PBEsol run on hexagonal GaV3C2 [#194] finished: mass per unit volume = 6.42 g/cm3, signed distance to the hull of all other phases (positive above) = -1 meV per atom, N(EF) = 0.55 per eV per atom
r2SCAN run on tetragonal hafnium silicon selenide (HfSiSe) [#129] finished: bulk modulus B0 = 51 GPa
r2SCAN run on hexagonal InAuO2 [#194] finished: enthalpy of formation = -1.2 eV per atom
r2SCAN run on hexagonal Cu3PdLi3 [#176] finished: magnetic moment = 0.0 Bohr magnetons per atom
r2SCAN run on C49-titanium disilicide, interstitial silicon finished: interstitial silicon binding energy = -4.47 eV, ΔV_rel(Si_i) = 18.8 Å³, change in the cell's net magnetic moment due to a single silicon interstitial = 0.00 μ_B
HSE06 run on olivine-type calcium orthogermanate, neutral oxygen-site vacancy, μ_O at the O-rich limit finished: ΔEf = 4.3 eV
r2SCAN run on rhombohedral AlInO2 [#166] finished: volume per atom = 12 Å³/atom
r2SCAN run on monoclinic VIrO5 [#15] finished: enthalpy of formation = -1.6 eV per atom
r2SCAN run on hexagonal Al4GeC4 [#186], (10-10) surface finished: E_surf = 1.8 J/m²
HSE06 run on monoclinic TiLi5P3 [#15] finished: magnetic moment = 0.0 Bohr magnetons per atom
r2SCAN+rVV10 run on tetragonal InCu3Te4 [#115] finished: volume per atom = 27 Å³/atom
r2SCAN run on Fe3Pd4 [I4/mmm] finished: volume per atom = 14 Å³/atom
r2SCAN run on Ta6NbW3 [P4/mmm], (105) surface finished: work function φ = 4.8 eV
r2SCAN run on Nb21S8 [I4/m], (100) surface finished: E_surf = 1.8 J/m²
r2SCAN run on orthorhombic BiSc4S2 [#63] finished: volume per atom = 21 Å³/atom
r2SCAN run on tetragonal calcium tetraboride (CaB4) [#127], (110) surface finished: E_surf = 2.2 J/m²
r2SCAN run on MgAl2GeN4 [I-42m] finished: shear modulus = 109 GPa, Young's modulus (Y) = 275 GPa
r2SCAN run on monoclinic CuK2P4O12 [#9] finished: shear modulus = 23 GPa, Young's modulus (Y) = 58 GPa
r2SCAN run on cubic Pt6ZrSm [#225] finished: mass per unit volume = 17.30 g/cm3, signed distance to the hull of all other phases (positive above) = 18 meV per atom, N(EF) = 0.41 per eV per atom
G0W0 with the Bethe-Salpeter equation (from r2SCAN) run on triclinic Cd3Mg8PbS12 [#1] (remark: estimated for the indirect exciton, with the direct one at 3.13 eV) finished: theoretical G0W0+BSE optical gap = 2.80 eV
r2SCANh run on monoclinic Ho5PbTe5 [#12] finished: mass per unit volume = 8.03 g/cm3, signed distance to the hull of all other phases (positive above) = -11 meV per atom
RPBE run on monoclinic Ni2Zr2As3 [#12], (10-1) surface finished: Ead of N using RPBE = 0.36 eV
r2SCAN+rVV10, with faces that a learned potential relaxed and DFT didn't run on Rb2SiAs2 [Ibam] finished: 5 nm particle formation energy from slabs optimized with a machine learning potential rather than DFT = -0.500 eV per atom
r2SCAN run on orthorhombic Ru2Ba3LiO9 [#63] finished: mass per unit volume = 6.19 g/cm3, signed distance to the hull of all other phases (positive above) = -53 meV per atom, cohesive energy (E_coh) = 5.21 eV per atom